r²SCAN gives Au₂Sn₄Y₃ (space group C2/m) an ε″ (interband, 0.5 eV) of 46, an ε″ (interband, 0.75 eV) of 41, an ε″ (interband, 1 eV) of 31, an ε″ (interband, 1.25 eV) of 21, an ε″ (interband, 1.5 eV) of 18 and an ε″ (interband, 2 eV) of 17.
r²SCAN predicts that GaNb₂Ru₃ (space group P4/mmm) has an ε″ (interband, 3 eV) of 30 and an ε″ (interband, 5 eV) of 15.
r²SCAN predicts that MgSi (space group Cmcm) has an ε″ (interband, 0.5 eV) of 16, an ε″ (interband, 0.75 eV) of 8.8, an ε″ (interband, 1 eV) of 6.2, an ε″ (interband, 1.25 eV) of 6.0, an ε″ (interband, 1.5 eV) of 7.3 and an ε″ (interband, 2 eV) of 14.
r²SCAN+rVV10 gives BaTe₂Y (space group R-3m) an ε″ (interband, 0.5 eV) of 13, an ε″ (interband, 0.75 eV) of 4.5, an ε″ (interband, 1 eV) of 2.2, an ε″ (interband, 1.25 eV) of 1.4, an ε″ (interband, 1.5 eV) of 1.2 and an ε″ (interband, 2 eV) of 1.0.
r²SCAN gives CHgTh₃ (space group Pm-3m) an ε″ (interband, 0.5 eV) of 56, an ε″ (interband, 0.75 eV) of 27, an ε″ (interband, 1 eV) of 29, an ε″ (interband, 1.25 eV) of 30, an ε″ (interband, 1.5 eV) of 30 and an ε″ (interband, 2 eV) of 25.
r²SCAN+rVV10 gives As₂BiTeY₄ (space group P2/m) an ε″ (interband, 0.5 eV) of 3.1, an ε″ (interband, 0.75 eV) of 0.81, an ε″ (interband, 1 eV) of 2.3, an ε″ (interband, 1.25 eV) of 3.4, an ε″ (interband, 1.5 eV) of 6.3 and an ε″ (interband, 2 eV) of 7.9.
r²SCAN+rVV10 predicts that AsSe₂Ti₂ (space group R-3m) has an ε″ (interband, 3 eV) of 15 and an ε″ (interband, 5 eV) of 6.2.
r²SCAN predicts that InLa₃Ru (space group P6₃/mmc) has an ε″ (interband, 3 eV) of 15 and an ε″ (interband, 5 eV) of 7.6.